Within r2SCAN+rVV10, initially bare Ge(100), with buckled dimers (p(2×2)), after adsorbing 3.1 S per nm² (1.28 nm² cell) (remark: a rebuilt layer, which a real surface needn't reach) is found to have an average Bader charge on added S atoms coordinated to 2 Ge of -0.77 e and an average S–Ge bond length of added S bonded to 2 Ge of 2.372 Å. A C atom (in a molecule with no bond to the surface; bonded to 3 H and Si; one of 3 alike) of intact adsorbed SiMe3(NMe2) on hydroxylated α-Al2O3(0001), with 15.3 bridging OH per nm² (coverage 0.73 per nm²) was studied in r2SCAN ΔSCF on r2SCAN+rVV10 geometries (remark: its lab check passed, but had no case like this), where its C 1s core ionization energy (relative to the vacuum level of the surface with no adsorbate, calibrated using one experimental peak) equals 288.87 eV.